DFT results

Task: estimate the DFT-r2SCAN result for near-interfacial V_O in an amorphous Al$_2$O$_3$/InGaZnO$_4$ bilayer, both layers amorphous (2.4 Å into the amorphous InGaZnO4 from interface 1, total charge +2, reaction: H in the O vacancy + H on a nearby anion → the vacancy + H2) (remark: one path at one site in one model; not checked against measurements).
Answer: reverse reaction barrier 0.20 eV

Task: estimate the DD-RSH-CAM result for a La-for-In substitution (La$_{\mathrm{In}}$) in ordered In$_{0.125}$Al$_{0.875}$N (Cm, monoclinic) (atomically ordered alloy) (remark: a charge may not be stable).
Answer: highest stable defect charge state 2 e and lowest stable charge state 0.00 e

Task: estimate the DFT-r2SCAN result for an O atom (bonded to 1 In, 2 Ga and 1 Zn at 1.88 to 2.48 Å) in amorphous multicomponent oxide with In, Ga and Zn cations in a mole ratio of 2:1:1 (pristine structure from quench run 6) (remark: such values missed their lab check; a learned potential made the glass).
Answer: ¹⁷O quadrupolar coupling constant C_Q 2.74 MHz and quadrupole asymmetry parameter η 0.33

Q: What does HSE06-D3(BJ)//r²SCAN+rVV10 give for the ligand transfer F* + Zn(CH3)2 → CH3* + ZnF(CH3), which hands CH3 to a top Zn atom (originally bonded to 4 F and 1 O) on fluorinated ZnO(10$\bar{1}$0) in the wurtzite structure, 11.9×10¹⁴ F/cm² (1.34 nm² surface cell) (remark: not checked against measurements; the surface is metastable, as it has a lower form)?
A: The adsorption energy of the unreacted molecule (negative = exothermic) is -0.52 eV and the reaction energy with the surface in its lowest-energy configuration found, separated reactants to separated products is 0.37 eV.

Q: What does BEEF-vdW on rescaled rev-vdW-DF2 geometries give for a layer of atomic H on the Co/Si-terminated CoSi(100) surface (10.3 H/nm²) (remark: the same calculation in rev-vdW-DF2 missed its lab check on pure metals; the clean slab may be magnetic; metastable, as a structure with two adatoms bonded lies lower)?
A: The mean adsorption energy per H atom (H taken from gaseous ½ H2, negative if exothermic) is -0.08 eV.

Q: What does r²SCAN+rVV10 give for wz-GaN with a cation-site In concentration of 33.3% ((0001) film, -3% biaxial strain, one Ga$_{32}$In$_{16}$N$_{48}$ SQS) (remark: not checked against measurements)?
A: The ε$_{11}$^S (static, ⊥ c) is 9.98 and the ε$_{zz}$ (static, z ∥ c) at constant strain is 11.40.

Task: estimate the DFT-HSE06 result for amorphous InGaZnO4 (cooled at 3 K/ps) (remark: a learned potential made the glass).
Answer: In character of the lowest unoccupied state 23 %, Ga character of the lowest unoccupied state 12 %, Zn character of the lowest unoccupied state 14 % and O character of the lowest unoccupied state 51 %

Task: estimate the RPBE//rev-vdW-DF2 result for SiBr$_2$I/MoSi$_2$(10$\bar{1}$1) (hexagonal phase, Si termination) (remark: the same calculation in rev-vdW-DF2 missed its lab check; the surface itself rearranges; some starts fell apart, so it may be short-lived).
Answer: formation energy relative to HBr(g), SiH$_4$(g), HI(g) and H$_2$(g) -1.93 eV